We ran LAK on r²SCAN geometries on an O atom (bonded to 3 In; 3.65 Å from the defect) at an O vacancy (charge +2; the missing O was bonded to 2 In and 1 Ga; nearest metals Ga at 2.0 Å, In at 2.0 Å, In at 2.5 Å, In at 3.4 Å and In at 3.4 Å) in amorphous In-Ga-O with In:Ga = 2:1 (remark: such values missed their lab check; a learned potential made the glass) and found that its ¹⁷O NMR quadrupolar coupling parameter C_Q is 5.15 MHz.
When an O atom (bonded to 1 In, 1 Ga and 2 Zn; 3.90 Å from the defect) at interstitial H (charge +1; as a hydroxyl; nearest metals In at 2.5 Å, In at 2.6 Å, Ga at 2.6 Å, Zn at 2.7 Å and In at 2.7 Å) in amorphous In-Ga-Zn oxide (In:Ga:Zn = 2:1:3) is calculated with LAK on r²SCAN geometries (remark: such values missed their lab check; a learned potential made the glass), the ¹⁷O NMR quadrupolar coupling parameter C_Q is -2.30 MHz.
When an O atom (bonded to 4 Ga; 3.87 Å from the defect) at an O vacancy (charge +2; the missing O was bonded to 3 Ga; nearest metals Ga at 1.9 Å, Ga at 2.2 Å, Ga at 2.6 Å, In at 2.8 Å and Ga at 3.1 Å) in amorphous In-Ga-O with In:Ga = 1:2 is calculated with r2SCAN meta-GGA (remark: such values missed their lab check; a learned potential made the glass; includes a lasting rearrangement of the glass; the sign means little, as η is near 1), the ¹⁷O NMR quadrupolar coupling parameter C_Q is -2.69 MHz and the quadrupolar asymmetry parameter ηQ is 0.99.
We ran r²SCAN with semicore states on an O atom (bonded to 1 In and 2 Ga at 1.83 to 2.13 Å) in a-InGaZnO (In:Ga:Zn = 1:2:1) (quenched, defect-free, sample ID 8) (remark: such values missed their lab check; a learned potential made the glass) and found that its ¹⁷O NMR quadrupolar coupling parameter C_Q is 5.84 MHz.